{"compound": "gaseous LiF", "system": "name: lithium fluoride", "method": "ωB97M-V//ωB97X-D3(BJ)", "adiabatic electron affinity [eV]": 0.21}
{"compound": "gaseous ZnH(NEt2)", "system": "name: (diethylamido)hydridozinc", "method": "PBE0-D3(BJ)//ωB97X-D3(BJ)", "remark": "not checked against measurements; the ion is at best metastable", "adiabatic electron affinity [eV]": -0.29, "anion vertical detachment energy [eV]": 0.73}
{"compound": "gaseous CH3NC(CH3)N", "method": "ωB97M-V//ωB97X-D3(BJ)", "remark": "not checked against measurements", "adiabatic electron affinity [eV]": 1.77}
{"compound": "gaseous NiOI", "system": "name: iodooxonickel", "method": "B2GP-PLYP-D3(BJ)//ωB97X-D3(BJ)", "remark": "not checked against measurements", "adiabatic electron affinity [eV]": 3.74}